DFT results

Q: What does TASK give for V_O + S near the interface of a-HfO₂ on a-In₂O₃ (distance from interface 1 into the amorphous In₂O₃: 2.4 Å) (remark: one site in one model; shallow levels aren't counted; the passivant doesn't stay bonded at the defect; a nearby site is lower; a lower state of another sort isn't counted; includes a wider rearrangement of the stack; a more oxidized form may be more stable; its depth differs with its charge)?
A: The stable charge with the Fermi level at the VBM of amorphous In2O3 is 6 e and the stable charge with the Fermi level at the CBM of amorphous In2O3 is 0.00 e.